First-principles data

Compound	Symmetry	Functional	Density of electronic states at εF [per eV per atom]
TiNbMn	I4mm	r²SCAN	0.94